Simulation summary

[vdW-DF-cx] 2H-YCuO2 [P63/mmc], -3% isotropic strain within the (0001) plane (remark: doubtful): hole effective mass m_h* harmonically averaged over directions = 6.719 mₑ
[r2SCAN+rVV10] Ta2MoAl7Co [Cm]: formation enthalpy = -0.2 eV per atom
[LDA] S [C2221]: G_H = 8.97 GPa, VRH-averaged elastic modulus E = 23.25 GPa, Poisson's ratio from the Hill-averaged bulk and shear moduli = 0.297, hole effective mass m_h* harmonically averaged over directions = 1.221 mₑ [lab value: S (Fddd): Young's modulus 19.5 GPa; S (amorphous, glassy): Poisson's ratio 0.379 (273 K); S (orthorhombic, Fddd): shear modulus 5.3 GPa (single crystal, 298 K, isotropic average)]
[r2SCAN+D3(BJ)] SbAs5S3Se6 [Cm], +1.5% uniaxial strain along [100]: atomic volume = 23 Å3/atom